Computed values

We ran PBEsol+DMFT on vanadium substituting for strontium in orthorhombic perovskite strontium hafnate (space group Pnma) (1 in 8) and found that its largest lasting magnetic moment of any d shell in the paramagnetic regime is 2.906 μB and its max. instantaneous d moment is 2.970 μB.
When the La$_{4}$AsTe$_{3}$ (10-10) surface (space group R-3m) (5.1 Å film) is calculated with r2SCAN, the surface energy is 0.75 J/m^2.